DFT results

Formula  Symmetry  Theory  Result
WMn2Ni9  P4/mmm  r²SCAN+DMFT at 600 K with a fixed double counting  relative change in ρ at one-tenth of the assumed scattering rate 24 %; thermoelectric power factor S²σ of the paramagnetic phase at 600 K from DMFT 2.7 μW/(cm K²); κ$_{e}$(600 K) from paramagnetic DMFT 11.0 W/m·K
orthorhombic HoFeCo  Imma, #74  r²SCAN+DMFT at 600 K with a fixed double counting  relative change in ρ at one-tenth of the assumed scattering rate 10 %; κ$_{e}$(600 K) from paramagnetic DMFT 12.4 W/m·K